Simulation summary

1. α-Al2O3 (R-3c, #167), Sn atom occupying an Al lattice site, charge +1, atom: Al with 6 O at 1.83 to 2.04 Å, 2.8 Å from the defect: r²SCAN ground-state Bader charge of Al 2.51 e, defect-induced change in the Bader charge on aluminum 0.00 e
2. TiN(001)–amorphous HfO2–TiN(001) junction, added Al atom (bonded to 5 O at 1.84 to 1.92 Å; 2.6 Å into the amorphous HfO2 from the electrode's outer plane) at Al on N's site (2.6 Å into the amorphous HfO2 from the electrode's outer plane) in a stack: r²SCAN (remark: one small model of the interface; the stack has a lower, rebuilt form; includes a wider rearrangement of the stack; atoms move off their sites) ground-state Bader charge of Al 2.50 e, occupancy gain of the atom carrying the core hole (states within about ±1 eV of EF) 0.10
3. bare AlN (10-10) substrate, surface Al atom (bonded to 3 N, and to O of the adsorbate; 0.1 Å above the adsorbate-free surface's top heavy atom) beside reacted MeOH (split into CH3O (on Al) and H (on N)), adsorption density 1.08 nm⁻²: r²SCAN on r²SCAN+rVV10 geometries (remark: other products may be lower) ground-state Bader charge of Al 2.43 e, net Bader charge of the core-ionized aluminum atom, core-hole charge included 2.78 e
4. Pt (Fm-3m), Al on Pt's site at the top of the slip by 1/6[11-2] on (111): r²SCAN Bader charge on Al at the site closest to the fault plane 2.26 e, shortest interatomic distance from Al at the site adjacent to the fault plane (closest site) 2.707 Å, Bader charge of Al far from the fault 2.29 e, distance between Al and its closest neighboring atom, far from the fault 2.732 Å, ΔV_rel at a site remote from the fault plane -2.0 Å3
5. bixbyite In2O3 (Ia-3, #206), pair made of a Si atom occupying an In lattice site and an Al atom occupying an In lattice site, charge +1, on the In site with 6 O at 2.18 Å and the In site with 6 O at 2.13 to 2.23 Å, atom: Al with 5 O at 1.84 to 1.96 Å, part of the defect: r²SCAN ground-state Bader charge of Al 2.50 e
6. amorphous InGaZnO4 surface at a coverage of 6.9 OH per nm², Al atom (in CH3Al; bonded to C, and to 3 O of the surface) of the adsorbed product of the step O-H* + O-AlMe2* → (O)2AlMe* + CH4 (earlier: AlMe3 monomer binds at O-H and loses Me as CH4), adsorption density 0.86 nm⁻²: r²SCAN on r²SCAN+rVV10 geometries (remark: one small patch, and a learned potential made the glass; the surface is metastable, as it has a lower form; the product may have lower forms) ground-state Bader charge of Al 2.40 e, net Bader charge of the core-ionized aluminum atom, core-hole charge included 2.71 e, gain in QTAIM electron population of the adsorbate due to the core hole (exaggerates the charge transfer) 0.39
7. bare NiAl (110) substrate, surface Al atom (bonded to 6 Ni and 4 Al, and to O of the adsorbate; level with the adsorbate-free surface's top heavy atom; one of 2 alike) beside intact adsorbed acetone, adsorption density 1.08 nm⁻²: r²SCAN on r²SCAN+rVV10 geometries ground-state Bader charge of Al 1.78 e, net Bader charge of the core-ionized aluminum atom, core-hole charge included 0.46 e
8. Ti3SiC2 (P63/mmc, #194), diffusion of interstitial Al: r²SCAN QB(Al, TS) from Bader charge analysis 0.95 e, μ(Al) at the transition state 0.0 μ_B, transition-state relaxation volume 12.9 Å3, closest Al-Si contact in the saddle-point configuration 2.37 Å, closest Al-Ti contact in the saddle-point configuration 2.67 Å
9. CdTe (F-43m), Al on Cd's site at the coherent twin boundary on (111), a rotation twin, charge +1: r²SCAN Bader charge on Al at the site closest to the fault plane 2.00 e, shortest interatomic distance from Al at the site adjacent to the fault plane (closest site) 2.668 Å, Bader charge of Al far from the fault 2.00 e, distance between Al and its closest neighboring atom, far from the fault 2.661 Å
10. rutile SnO2 (P42/mnm), Al on Sn's site next to F on O's site, charge 0, atom: Al with 5 O at 1.83 to 1.93 Å and 1 F at 2.25 Å, part of the defect: r²SCAN ground-state Bader charge of Al 2.52 e
11. Al atom dissolved interstitially in amorphous GeO2, in the +1 charge state, mean over the most stable site of each cell: r²SCAN (remark: a learned potential made the glass) net Bader charge of Al 2.59 e, net spin moment 0 μ_B
12. ordered Hf0.5Zr0.5O2 (Pc, #7), pair made of an Al atom occupying a Zr lattice site and an Al atom occupying a Zr lattice site, polar orthorhombic phase, Hf and Zr in alternate (001) planes, charge -2, atom: Al with 6 O at 1.90 to 2.15 Å, part of the defect: r²SCAN ground-state Bader charge of Al 2.52 e